AM05 gives tetragonal Co2 Ni1 Ti1 (P4/mmm) (remark: without LO-TO splitting) a top optical phonon of 304 cm⁻¹. hybrid DFT (HSE06) gives cubic Mg1 N1 Y3 (Pm-3m) (-1.5% biaxial strain in the (001) plane) (remark: without LO-TO splitting) a top optical phonon of 340 cm⁻¹.